Computed values

HSE06 on r2SCAN geometries gives a Ga atom (bonded to 4 O at 1.84 to 1.86 Å) in amorphous In-Ga-Zn oxide (In:Ga:Zn = 1:3:2) (defect-free, quenched sample 4) (remark: such values missed their lab check; a learned potential made the glass) a ⁷¹Ga C_Q of 7.4 MHz.

HSE06 hybrid DFT gives manganese replacing indium in cubic In₂O₃ (charge 0, spin 2, on the In site with 6 O at a mean 2.19 Å, about C2 symmetry, nucleus: In with 6 O at 2.14 to 2.20 Å, 3.39 Å from the atom with the most spin, mean of 2 alike) (remark: the isotropic part lacks core polarization) a Fermi contact hyperfine parameter a of ¹¹⁵In of 9.37 MHz and a ¹¹⁵In dipolar hyperfine coupling T (A∥ = A_iso + 2T) of 0.51 MHz.

r2SCAN+rVV10 gives bis(cyclopentadienyl)cobalt adsorbed on a full inhibitor layer of (dimethylamino)trimethylsilane (bound by SiMe3(NMe2) → SiC5H14N* + ½ H2; 2.0 per nm²), less one molecule per cell, on bare Co(0001) (1.47 nm² cell) a closest H···Co contact, H of the molecule to Co of the surface of 2.81 Å, a h(Co) of the precursor above the uppermost heavy atom of the unperturbed layer of -0.5 Å and an adsorbate net charge from Bader analysis of 0.21 e.

PBE0-D3(BJ)//ωB97X-D3(BJ) predicts that the gas-phase dissociative electron attachment e⁻ + RhO(OH) → RhO + OH⁻ (remark: not checked against measurements) has a 0 K thermochemical limit for the reaction of 1.46 eV.

ωB97M-V//ωB97X-D3(BJ) gives the gas-phase dissociation CoEt(CO)3⁻ (rearranged) → Co(CO)3⁻ + C2H5 (remark: not checked against measurements; the double hybrid and the other functionals disagree) a dissociation energy at 0 K of 1.62 eV.

r2SCAN meta-GGA predicts that a Ga atom (neighbours O at 1.90, 1.92, 1.95, 1.96 and 2.09 Å; nearest metal Ga at 2.80 Å; 2.12 Å from the defect) at an O vacancy (charge +1; the missing O was bonded to 3 Ga and 1 Zn; nearest metals Ga at 1.7 Å, Ga at 2.1 Å, Ga at 2.1 Å, Zn at 2.7 Å and Ga at 3.5 Å) in amorphous Ga-Zn oxide (Ga:Zn = 5:1) (remark: a learned potential made the glass; this form is never the stable one in HSE06) has a N_s↑ − N_s↓ in the atom's PAW sphere of 0.002 electrons, a n_p↑ − n_p↓ within the atomic PAW sphere of 0.005 electrons and a d-orbital spin population in the atom's PAW sphere of 0.005 electrons.

HSE06 hybrid DFT gives the O-site Cl dopant in amorphous InGaZnO (In/Ga/Zn = 2/3/1) (Fermi level at E_c, μ referenced to ½E[Cl₂] and ½E[O₂]) (remark: a learned potential made the glass; not checked against measurements) a standard deviation of the defect formation energy across sites (q = +1) of 0.41 eV.

PBE0-D3(BJ)//ωB97X-D3(BJ) gives WHCl₂⁺ formation from gas-phase WH₂Cl₂ (e⁻ + WH₂Cl₂ → WHCl₂⁺ + H + 2e⁻) (remark: not checked against measurements) a 0 K thermochemical limit for the reaction of 10.94 eV.

transition-state theory on optB88-vdW//r2SCAN+rVV10 gives trimethylindium adsorbed on a-HfO₂ with an OH site density of 6.7 sites/nm² (A = 1.19 nm², P = 10 Pa) (remark: not checked against measurements; one patch of a glass that a learned potential made) a log10 θ_eq of the intact molecule at 250 °C, neglecting reactions of -3.8.

LAK on r2SCAN geometries predicts that an In atom (with a share of the trapped electrons; neighbours O at 2.08, 2.15 and 2.33 Å; nearest metal Zn at 2.64 Å; 1.46 Å from the defect) at an O vacancy holding one H (charge -1; as H on metal; the missing O was bonded to 1 In, 1 Ga and 1 Zn; nearest metals In at 1.5 Å, Ga at 1.7 Å, Zn at 1.9 Å, Zn at 3.4 Å and Zn at 3.4 Å) in underdense amorphous InGaZnO₄ of density 5.24 g/cm³ (remark: such values missed their lab check, which had only other elements; a learned potential made the glass; metals trap two of the electrons, and in HSE06 such forms are almost never as stable as charge +1; the sign means little, as η is near 1) has a ¹¹⁵In NMR quadrupolar coupling parameter C_Q of -378 MHz and an electric field gradient asymmetry parameter of 0.96.

PBE0-D3(BJ)//ωB97X-D3(BJ) predicts that gaseous Ti(SiH3)4 (name: tetrakis(silyl)titanium) (remark: not checked against measurements) has an ionisation energy (vertical) of 8.57 eV, an adiabatic ionization energy (rearranged cation) of 5.07 eV, a vertical electron affinity of 2.61 eV, an EA_adiab of 3.03 eV and a VDE of the anion of 3.23 eV.

ωB97X-D3(BJ) gives gaseous [(InI3)2]⁺ (doublet, rearranged, cation of: indium triiodide dimer) an In–In distance of 3.473 Å and a closest In-I distance of 2.566 Å.

r2SCAN meta-GGA gives GaAs (space group F4̄3m) (under [111] uniaxial tensile stress) a σ_true (tension, ε = 1%) of 1.40 GPa, a σ_true (tension, ε = 2.5%) of 3.40 GPa, a σ_true (tension, ε = 5%) of 6.49 GPa, a σ_true (tension, ε = 7.5%) of 9.10 GPa, a σ_true (tension, ε = 10%) of 11.2 GPa and a σ_true (tension, ε = 12.5%) of 12.6 GPa.

r2SCAN+rVV10 gives a Mo atom (in ClMoO2; bonded to 2 O and Cl, and to 2 O of the surface) of the adsorbed product of the step MoO2Cl2 → MoO2Cl* + Cl* on adsorbate-free β-Ga₂O₃(010) (areal coverage of 0.73 per square nanometer) (remark: the surface is metastable, as it has a lower form; the product may have lower forms) a smallest bonded Mo–O distance of 1.67 Å, a longest Mo-O bond distance of 1.78 Å, a length of the Mo–Cl bond of 2.63 Å, a shortest Mo–O bond length to the surface of 1.84 Å, a longest Mo–O bond length to the surface of 1.94 Å and a z coordinate relative to the highest non-hydrogen atom of the slab without adsorbate of 1.4 Å.

r2SCAN+rVV10 gives the band of the torsion of OH bonded to Si (mixed with the bend of OH bonded to Hf; 2 modes per cell) at the reacting site after the step Hf-O-H* + SiCl4 → Hf-O-SiCl3* + HCl (earlier: HfCl4 binds at O-H and loses Cl as HCl, then H2O replaces the grafted group's Cl with OH, releasing HCl (three times)) on hydroxylated α-cristobalite SiO₂(101) (single silanols, 4.9 OH/nm²) (A_cell = 1.6 nm²) (remark: not checked against measurements; the product may have lower forms) a per-cell infrared absorption intensity for light polarized normal to the surface of 13 km/mol.

r2SCAN+rVV10 predicts that Nb_3 on monolayer h-BN (most stable configuration found, no reaction with the surface) (remark: this method missed its lab check) has a binding energy per atom relative to isolated adatoms (positive = bound) of 2.52 eV, an adatom detachment energy (one atom, final state an isolated adatom) of 4.47 eV, an excess energy per atom relative to the bulk metal of 3.31 eV and a cohesive energy per atom of the adsorbed cluster, including its bonding to the surface, vs. free atoms (positive = bound) of 3.45 eV.

r2SCAN on HSE06 geometries predicts that a nitrogen monovacancy in AlN (charge -2, spin 1/2, about Cs symmetry, nucleus: Al with 4 N at 1.86 to 1.90 Å, 5.24 Å from the atom with the most spin, mean of 2 alike) (remark: the isotropic part lacks core polarization) has an isotropic hyperfine parameter a for ²⁷Al of 30.2 MHz and a ²⁷Al anisotropic hyperfine constant b (A∥ = a + 2b) of 1.77 MHz.

LAK predicts that NiRhP (space group P4/nmm) (r2SCAN lattice parameters and atomic positions) has a mean Fermi velocity v_F of 6.42 ×10⁵ m/s.

optB88-vdW//PBE0-D3(BJ) gives the gas-phase reaction MoCp(CO)2(NO) → MoCp(CO)(NO) + CO (remark: the same calculation in ωB97M-V missed its lab check; a ground state's spin is unsure) an enthalpy of reaction at 298 K of 228.1 kJ mol⁻¹.

ωB97X-D3(BJ) gives gaseous ReO3F⁻ (doublet, anion of: fluorotrioxorhenium) a largest O–Re–O bond angle of 122 °.

r2SCAN meta-GGA predicts that polar orthorhombic (Pca21) HfO₂ with Ca on 3.12% of the cation sites and compensating vacancies on 1.56% of the O sites ((111) film, +2% biaxial strain, one Hf₃₁CaO₆₃ SQS) (remark: not checked against measurements) has an a-axis length of 5.300 Å, a lattice constant b of 5.076 Å and a c-axis lattice parameter of 5.109 Å.

ωB97M-V without VV10//ωB97X-D3(BJ) gives gaseous Ru(Me-amd) (name: (N,N'-dimethylacetamidinato)ruthenium) (remark: not checked against measurements; a ground state's spin is unsure) a static electronic polarizability (α_xx + α_yy + α_zz)/3 of 16.6 Å3.

optB88-vdW//rev-vdW-DF2 predicts that NbBr₂_ads → NbBr_ads + Br_ads on silicon-terminated NbSi₂(101̄2) (remark: the same calculation in rev-vdW-DF2 missed its lab check; the surface itself rearranges) has an E_TS − E_IS, with the adsorbed reactant as initial state of 0.38 eV.

LDA on r2SCAN+rVV10 geometries predicts that an MFM capacitor at V = 0 (film: Pca21 Hf₀.₅Zr₀.₅O₂ (111), both electrodes: Ru (0001)) (6 cation planes thick, ordered alloy, hcp Ru strained to fit the film, abrupt single-domain model, polarization counted from cubic fluorite, with W in place of all the outermost cations and 1 O added for each outermost cation at its top interface, at the top electrode) (remark: the same calculation in r2SCAN+rVV10 missed its lab check; includes any change in the interface's bonding) has a ferroelectric modulation of the electron barrier height (polarisation away from minus towards the electrode) of 0.30 eV.